DFT results

r²SCANh gives ZnHfN2 (Fdd2) an E_onset (α = 10 μm⁻¹) of 4.520 eV, a reflectivity at 589 nm of 18.39 %, a RI at 589 nm of 2.502, an extinction coefficient at 589 nm of 0.000, a RI at 193 nm of 2.784 and an extinction coefficient at 193 nm of 1.698.
LAK predicts that NiCs2BrCl5 (I4mm, no. 107) has an E_onset (α = 10 μm⁻¹) of 1.326 eV, a reflectivity at 589 nm of 6.638 %, a RI at 589 nm of 1.347, an extinction coefficient at 589 nm of 0.513, a RI at 193 nm of 1.746 and an extinction coefficient at 193 nm of 0.001.